First-principles data

Q: What does PBEsol+SOC give for Fe3Pd5Pt2 (space group P4/mmm, #123)?
A: The net magnetization is 1.07 Bohr magnetons per atom.

Task: estimate the DFT-PBEsol result for CaPr2Sc2O7 (space group I4/mmm) (on the lattice of SrPr2Sc2O7).
Answer: net magnetization 0.33 Bohr magnetons per atom

Q: What does DFT-HSE06 give for TiTa2Se4 (space group C2/m)?
A: The net magnetization is 0.28 Bohr magnetons per atom.

Q: What does rVV10 give for C14H20MnN2S10 (space group P-1, #2)?
A: The net magnetization is 0.11 Bohr magnetons per atom.